Calculated properties

We ran HSE06 ΔSCF on r2SCAN+rVV10 geometries on a C atom (in C6H18ClInSbSi2; bonded to 3 H and Si; one of 6 alike) of the adsorbed product of the step O-InCl2* + Sb(SiMe3)3 → O-InCl(Sb(SiMe3)2)* + SiMe3Cl (earlier: InCl3 monomer binds at O-H and loses Cl as HCl) on (101)-oriented α-cristobalite SiO2 with a single-silanol surface concentration of 4.9 × 10¹⁴ cm⁻² (coverage 0.61 per nm²) (remark: its lab check passed, but had no case like this; the product may have lower forms; less sure, as electrons probably drifted into a level that the hole pulls down) and found that its core-level C 1s binding energy (from the vacuum level of the adsorbate-free surface, calibrated to one measured line) is 289.76 eV.

We ran r²SCAN on a Ga atom (with a share of the trapped electrons; neighbours O at 1.86, 1.97 and 1.97 Å; nearest metal Ga at 2.62 Å; 1.56 Å from the defect) at an O vacancy (charge 0; the missing O was bonded to 3 Ga; nearest metals Ga at 1.6 Å, Ga at 1.7 Å, Ga at 1.8 Å, Ga at 3.2 Å and Ga at 3.4 Å) in amorphous-phase Ga2O3 (remark: a learned potential made the glass) and found that its gain of s electrons in the atom's sphere (relative to the same atom without the defect) is 0.10.

We ran r2SCAN+rVV10//rev-vdW-DF2 on H2O on Ir(211) at an initial Cp coverage of 1.6 nm⁻² (1.82 nm² cell) (remark: the same calculation in rev-vdW-DF2 missed its lab check on clean surfaces) and found that its adsorption energy (negative if bound) is -0.80 eV.

When layered hexagonal Al0.75Sc0.25N (flatness imposed) with an As content of 8.33% on the anion sublattice (stress-free, one quasi-random Al36Sc12N44As4 cell) is calculated with r²SCAN (remark: not checked against measurements), the energy relative to the wurtzite phase is 242.1 meV per formula unit.

When a single Pt adatom at a close-packed step of V(110) is calculated with transition-state theory on r2SCAN+rVV10 with PBEsol's prefactor (remark: this method missed its lab check on barriers), the rate per path of hopping on the terrace (25 °C) is 1700 s⁻¹, the rate per path of hopping on the terrace (100 °C) is 100000 s⁻¹, the rate per path of hopping on the terrace (250 °C) is 1.1e+07 s⁻¹ and the rate per path of hopping on the terrace (400 °C) is 1.5e+08 s⁻¹.

We ran HSE06 ΔSCF on r2SCAN geometries on Y on Hf's site next to a vacancy of O in HfSiO4 (space group I41/amd) (charge -1, atom: Hf with 7 O at 2.09 to 2.26 Å, 2.3 Å from the defect) (remark: such values missed their lab check, which had only other elements; the frozen core may make Hf's shifts 10 to 20% too large) and found that its core-level Hf 4f binding-energy shift (relative to the perfect crystal) is -0.65 eV.

When the Zn(C2H5)2···O pre-reaction complex for gas-phase abstraction leading to Zn(CH3CH)(C2H5) + OH (triplet) is calculated with ωB97X-D3(BJ), the C-H distance (bond that the reaction breaks) is 1.10 Å, the C-H Mayer bond order (bond that the reaction breaks) is 0.95, the O-H distance (bond that the reaction forms) is 3.43 Å and the O-H Mayer bond order (bond that the reaction forms) is 0.00.

When transition state 3 of the SiF3-OSiH3 + HF2⁻ reaction in water (Si–O scission pathway, cluster model of SiO2) (2 further explicit waters, etchant at 1 mol/L, associative path; at this point: 2 H transfers) is calculated with B3LYP-D4/C-PCM, the Si-O distance (bond to the leaving group) is 1.738 Å and the magnitude of the imaginary frequency is 229 cm-1.